DFT results

According to HSE03+SOC, tetragonal ordered Cd0.6Zn0.4S (I-4m2) has a computed smallest direct gap of 2.210 eV.
At the M05-2X level, Mg3Zn2S3Se2 (R3m) (-2.25% uniaxial strain along [1-100]) shows a computed smallest direct gap of 5.463 eV.
According to DSH, trigonal Ag1 I6 La1 Na2 (P-3m1) has a computed smallest direct gap of 5.648 eV.
At the r²SCAN0+SOC level, Zn4SSe2Te (I-42m) (-2% uniaxial strain along [001]) shows a computed smallest direct gap of 3.239 eV, an energy relative to the unstrained cell of 1.482 meV/atom and a uniaxial stress, positive in tension of -0.994 GPa.
According to DD-r²SCANH, rhombohedral ordered ZnS0.2Te0.8 (R3m) (+3.38% shear strain between [11-20] and [0001]) has a computed smallest direct gap of 1.658 eV.
According to rVV10, rhombohedral Hf1 S2 (R-3m) has a computed smallest direct gap of 1.894 eV.
At the hybrid DFT (HSE06) level, monoclinic Cs1 Ga1 Se2 (C2/c) (at 0.5 GPa) shows a computed smallest direct gap of 3.636 eV.
According to HISS+SOC, tetragonal As1 Li2 O4 Tl1 (I-42m) has a computed smallest direct gap of 4.459 eV.